Within DFT-r2SCAN, GeNZr3 (Cmcm) is found to have a clean-limit coherence length (r2SCAN) of 1915 nm, a r2SCAN London penetration depth λ_L in the clean limit of 71 nm, a r2SCAN product λ⟨ω²⟩ of EPC constant and mean square phonon frequency of 303 meV² and a logarithmic average phonon frequency ω_log of 22.9 meV.
CoGeHf (Pnma) was studied in DFT-r2SCAN, where its photon-energy span of the hyperbolic band equals 0.00 eV, its C* equals 5, its L* equals 75, its a* (redness/greenness) equals -1, its CIE 1976 colour parameter b* equals 5 and its minimum plasma frequency over polarization directions equals 1.68 eV.